Computed values

Task: estimate the GW (G0W0@PBEsol) result for ordered Mg0.5Zn0.5O (P3m1) (+3% uniaxial strain along [0001]).
Answer: calculated electronic band gap 3.5 eV
When Mg0.5Zn0.5O (alloy) is measured, the band gap is 4.5 eV (film, metastable solid solution).

Task: estimate the PBE0 result for MgScAlO4 (Aem2) (at 6 GPa).
Answer: calculated electronic band gap 5.9 eV

Task: estimate the B3LYP result for ZnCd2MgO4 (Cm) (-2.25% uniaxial strain along [100]).
Answer: calculated electronic band gap 2.3 eV

Task: estimate the HSE06 result for Li2TiWO6 (R3).
Answer: calculated electronic band gap 4.2 eV

Q: What does PBE+D3(BJ) give for W3NbS8 (Pmm2)?
A: The calculated electronic band gap is 0.0 eV.

Q: What does HSEsol give for rutile TiO2 (P42/mnm)?
A: The calculated electronic band gap is 3.2 eV.
Experimentally, it has a band gap of 3.0 eV (rutile).

Task: estimate the HSE06@PBE result for rutile zinc(II) fluoride (P42/mnm).
Answer: calculated electronic band gap 5.9 eV
In the lab, it shows a band gap of 7.0 eV.

Task: estimate the r2SCAN+rVV10 result for ordered Sn0.25Ge0.75O2 (C2/m).
Answer: calculated electronic band gap 1.5 eV